DFT results

Q: What does r²SCAN give for an In_{Mg} center in ordered Mg0.25Cd0.75Po in I-42m (substitution level 1/4) (remark: doubtful: the moment doesn't fit the electron count, so bands are partly filled on this k-mesh)?
A: The total magnetic moment per cell is 0.502 Bohr magnetons and the largest atomic spin magnetic moment is 0.082 Bohr magnetons.

Q: What does r2SCAN+D3(BJ) give for a P_{O} center (site 2 of 3) in sulfur trioxide in P21/c (substitution level 1/24)?
A: The total magnetic moment per cell is 1 Bohr magnetons and the largest atomic spin magnetic moment is 0.358 Bohr magnetons.

Task: estimate the TASK result for a W_{i}[0] center in W2MoSe2Te4 in P-6m2 (36-atom simulation cell) (remark: doubtful: the moment doesn't fit the electron count, so bands are partly filled on this k-mesh).
Answer: total magnetic moment per cell 0.876 Bohr magnetons and largest atomic spin magnetic moment 0.275 Bohr magnetons

Q: What does GGA-PBEsol give for a Mn_{Fe} center in eldfellite (NaFeS2O8) (substitution level 1/4) (remark: not the ground state; doubtful: the moment doesn't fit the electron count, so bands are partly filled on this k-mesh)?
A: The total magnetic moment per cell is 18.61 Bohr magnetons and the largest atomic spin magnetic moment is 3.902 Bohr magnetons.

Task: estimate the MGGAC result for an In_{i}[0] center in CsYIn2Br6 in R3 (30-atom simulation cell).
Answer: total magnetic moment per cell 0.971 Bohr magnetons and largest atomic spin magnetic moment 0.184 Bohr magnetons

Task: estimate the r2SCAN-L result for Br substituting for S (site 2 of 3) in NaAlP2S6 in Fdd2 (1 in 24).
Answer: total magnetic moment per cell 1 Bohr magnetons and largest atomic spin magnetic moment 0.222 Bohr magnetons

Task: estimate the LAK result for V substituting for W in MoWO6 in P4mm (1 in 4) (remark: doubtful).
Answer: total magnetic moment per cell 0.111 Bohr magnetons and largest atomic spin magnetic moment 0.014 Bohr magnetons

Task: estimate the LAK result for S substituting for Cl (site 2 of 2) in RbCl in R3m (7.14% S).
Answer: total magnetic moment per cell 1 Bohr magnetons